Simulation summary

Q: What does LC-ωPBE-D3(BJ)/SMD//B3LYP-D4 with no outer waters give for the aqueous conversion of [Ce(HO2)2(OH)(H2O)4] (roughly square antiprismatic, doublet, ligand bound by 2 O and 1 OH, protonated at O and coordinated O) to [Ce(HO2)2(OH)(H2O)] (trigonal prismatic, doublet, ligand bound by 2 O and 2 OH, protonated at coordinated O ×2) (balanced by liquid water; ligand, in any protonation state: peroxide) (remark: not checked against measurements)?
A: The standard Gibbs energy difference (products − reactants) at 25 °C is -27.1 kJ/mol.

Task: estimate the ωB97M-V/SMD//B3LYP-D4 with no outer waters result for the aqueous conversion of [SiF4(OH)]⁻ (trigonal bipyramidal, singlet) to [SiF4(OH)(H2O)]⁻ (octahedral, singlet) (water in the balanced reaction taken as liquid) (remark: not checked against measurements).
Answer: standard Gibbs energy difference (products − reactants) at 25 °C 28.2 kJ/mol

Q: What does r2SCAN-D4/SMD//B3LYP-D4 with no outer waters give for the aqueous conversion of [ZnF(OH)(H2O)3] (trigonal bipyramidal, singlet) to [ZnF(OH)(H2O)2] (tetrahedral, singlet) (water in the balanced reaction taken as liquid) (remark: not checked against measurements)?
A: The standard Gibbs energy difference (products − reactants) at 25 °C is -1.0 kJ/mol.

Q: What does ωB97M-V/SMD//B3LYP-D4 with no outer waters give for the aqueous conversion of [In(CN)(H2O)6]²⁺ (pentagonal bipyramidal, singlet, ligand bound by 1 C) to [In(CN)(H2O)5]²⁺ (octahedral, singlet, ligand bound by 1 C) (balanced by liquid water; ligand, in any protonation state: cyanide) (remark: not checked against measurements)?
A: The standard Gibbs energy difference (products − reactants) at 25 °C is -16.9 kJ/mol.